| Compound | System | Method | Remark | Ground-state q_Bader(Mo) [e] | Bader charge on Mo in the core-hole state, including the charge of the hole [e] |
|---|---|---|---|---|---|
| bare Mo(110) surface | surface Mo atom (bonded to 10 Mo, and to Ti of the adsorbate; level with the adsorbate-free surface's top heavy atom) beside the adsorbed product of the step TiCl3* → TiCl2* + Cl* (earlier: TiCl4 dissociates at its bond to Cl), surface coverage 0.89 nm⁻² | r²SCAN on r²SCAN+rVV10 geometries | the product may have lower forms | -0.27 | -0.73 |